Computed values

* CaWO4 (I4_1/a, #88), (001)-oriented surface, 5.8 Å film: HSE06@PBE VBM depth below vacuum 8.76 eV
* Au2Al, slab model of the (110) surface, about 9 Å thick: LDA work function 5.00 eV
* ordered Sc0.4In0.2Al0.4N (R-3m, #166), neutral V_In defect, 40-atom cell: PBEsol highest spin moment of any atom 0.102 μ_B
* alpha-Zn3P2 (P42/nmc), C substituting for P (site 3 of 3), 1 in 16: PBEsol unit-cell edge length a 7.887 Å, length of lattice vector c 11.16 Å, average nearest-neighbor distance at the 6-coordinate dopant site 2.111 Å, relative change in mean atomic volume -2.995 %
* GeCSi10 (Cm, #8): GFN1-xTB (tight binding) longitudinal acoustic velocity (polycrystalline average) 7.727 km/s, transverse sound velocity v_t of the polycrystalline aggregate 4.315 km/s, Debye temperature from elastic constants 524.8 K
* RhPtO4 (Cmmm, #65): PBE unit-cell edge length a 6.425 Å, lattice parameter b 6.481 Å, length of lattice vector c 3.161 Å, crystal density 9.134 g/cc, mean distance to the closest neighbouring atom 1.989 Å, mean interatomic distance between rhodium and its 6 nearest neighbouring atoms 1.998 Å
* ordered Ga0.4Al0.6P0.6As0.4 (Imm2, #44), (100)-oriented surface, 5.9 Å film: PBE0@PBE conduction band minimum below the vacuum level 4.53 eV
* TiSi (Cmmm, #65): MACE-MPA-0 (machine-learned potential) heat of formation -0.54 eV per atom; vs observed: TiSi (Pnma): formation enthalpy = -39.2 kcal/mol (298 K)
* IrCo2Al (Immm, #71): PBE (remark: doubtful: it includes the strain energy of another functional's geometry) heat of formation -0.26 eV per atom
* ordered Hf0.75Ti0.25 (Imm2, #44): PBEsol crystal density 11.88 g/cc, mean distance to the closest neighbouring atom 3.009 Å, unit-cell edge length a 3.106 Å, lattice parameter b 9.785 Å, length of lattice vector c 5.365 Å, mean interatomic distance between hafnium and its 12 nearest neighbouring atoms 3.069 Å
* MnFe2Co (Imm2, #44): PBE unit-cell edge length a 2.816 Å, lattice parameter b 4.029 Å, length of lattice vector c 8.038 Å, crystal density 8.214 g/cc, mean distance to the closest neighbouring atom 2.451 Å, min. internuclear distance 2.448 Å
* ordered Zr0.5Ti0.5Si (Pmn2_1, #31), (010)-oriented surface, 6.7 Å film: PBE D(E) averaged from about 0.2 eV below to about 0.2 eV above E_F 0.561 states/eV per atom